Compound	Symmetry	Case	experiment	Theory	Remark	Calculated band gap E_g [eV]
TiO₂(B)	C2/m, monoclinic	+2.4% equibiaxial strain in (010), other strain components zero	TiO2 (TiO2 (B), C2/m): band gap = 3.0 eV (n-type)	GGA-PBEsol	-	2.7
Sr₂PbZrO₆	P4/mmm, tetragonal	-	-	GGA-PBEsol	-	0.8
GeSi7C8	P3m1	-1.5% uniaxial strain along [0001]	-	GFN1-xTB (tight binding)	-	2.5
ordered InP₀.₇₅As₀.₂₅	Amm2, orthorhombic	-	-	GGA-PBE	doubtful: the gap is so narrow that the bands may be crossed or inverted	0.1